First-principles data

A nitrogen substitutional on oxygen (N_O) (next to 1 Ti) in titanium vanadium molybdenum oxide (TiV2MoO10) (P4, No. 75) (1 out of 20) was studied in GGA-PBE, where its lattice constant a equals 6.726 Å, its lattice constant c equals 4.255 Å, its mean distance from the doped site to its nearest neighbour equals 1.811 Å and its change in volume per atom equals -1.287 %.
Within HSEsol, the PbSi3C4(11-20) surface (P3m1, No. 156) (t_film = 8.1 Å) is found to have an ionization potential of 4.7 eV.
Within SevenNet-0 (machine-learned potential), tantalum niobium nitride (Ta2NbN3) (P-62m, No. 189) is found to have a volume of 12 Å³/atom.
A neutral Nb-on-Ge antisite in A15 Nb3Ge (Pm-3n) (32-atom cell) was studied in GGA-PBEsol (remark: doubtful: the average over energy may be far from the value at the Fermi level itself, and can even change the other way), where its density of states within about 0.4 eV of the Fermi level equals 0.908 states/eV per atom.